Calculated properties

PBE+D3(BJ) predicts that BiBr$_6$Cs$_2$Tl [P4/mmm, tetragonal] (P4/mmm site ordering, fraction of unlike pairs = 33%) has an energy relative to the Fm-3m order of 76.54 meV/atom. revPBE predicts that Ba2YNbO6 [P4/mmm] (P4/mmm order with 33% unlike pairs) has an energy relative to the Fm-3m order of 110.9 meV/atom. rSCAN predicts that O$_6$Pb$_2$SbSc [P4/mmm, tetragonal] (P4/mmm site ordering, fraction of unlike pairs = 67%) (remark: doubtful: it includes the strain energy of another functional's geometry) has an energy relative to the Fm-3m order of 42.75 meV/atom. WC gives O$_6$Sr$_2$TiZr [P4/mmm, tetragonal] (P4/mmm site ordering, fraction of unlike pairs = 33%) (remark: doubtful: it includes the strain energy of another functional's geometry) an energy relative to the Fm-3m order of 19.89 meV/atom. BLYP+U gives Ba$_2$FeO$_6$Te [P4/mmm, tetragonal] (P4/mmm site ordering, fraction of unlike pairs = 67%) (remark: doubtful: it includes the strain energy of another functional's geometry) an energy relative to the Fm-3m order of 38.01 meV/atom. PBEsol+D3 predicts that Cs2AgBiBr6 [P4/mmm] (P4/mmm order with 67% unlike pairs) (remark: doubtful: it includes the strain energy of another functional's geometry) has an energy relative to the Fm-3m order of 38.02 meV/atom. PET-OMAD-S (machine-learned potential) predicts that AgBr$_6$Cs$_2$Y [P4/mmm, tetragonal] (P4/mmm site ordering, fraction of unlike pairs = 67%) has an energy relative to the Fm-3m order of 25.54 meV/atom. DFT-PBE predicts that Cs$_2$HgSe [P4/mmm, tetragonal] (P4/mmm site ordering, fraction of unlike pairs = 33%) (remark: doubtful: it includes the strain energy of another functional's geometry) has an energy relative to the Fm-3m order of 115.7 meV/atom.